{"compound": "CuO2Zn", "space_group": "P3m1", "method": "SevenNet-0 (machine-learned potential)", "elastic constant C44 [GPa]": 20.50, "Poisson's ratio (Hill average)": 0.408, "longitudinal speed of sound in a polycrystal [km/s]": 5.338, "transverse speed of sound in a polycrystal [km/s]": 2.102, "elastic Debye temperature [K]": 309.6}
{"compound": "Fe3Mn3Sn2", "space_group": "P-6m2", "system": "biaxially strained by +3% in the (0001) plane", "method": "PBE", "lattice constant a [Å]": 5.642}
{"compound": "LuScSe8Ta2", "space_group": "Cm", "system": "biaxially strained by -1.5% in the (010) plane", "method": "MACE-MPA-0+D3(BJ) (machine-learned potential)", "volume [Å³/atom]": 25}
{"compound": "AsBaIn", "space_group": "I41md", "method": "LAK", "density of states within about 0.2 eV of the Fermi level [states/eV per atom]": 0.263}
{"compound": "HoMnO3", "space_group": "P63cm", "method": "PBE+U", "formation energy [eV/atom]": -3.1}
{"compound": "LaAgZn", "space_group": "P-6m2", "system": "+2% uniaxial strain along [11-20]", "method": "PBE", "volume [Å³/atom]": 24}
{"compound": "ordered Mg0.75Zn0.25O", "space_group": "P4/mmm", "method": "HSE06@PBE", "calculated smallest direct gap [eV]": 4.962}
{"compound": "S2ScTaTe2", "space_group": "P3m1", "method": "LDA (VWN)", "density of states within about 0.2 eV of the Fermi level [states/eV per atom]": 0.674}